Computed values

Task: estimate the DFT (r2SCAN) result for a nickel trialuminide(1 0 0) slab [C2/m] (without spin polarization).
Answer: surface energy 1.2 J/m2

Task: estimate the HSE06+D3 result for yttrium indate [R-3].
Answer: energy of formation -2.7 eV/atom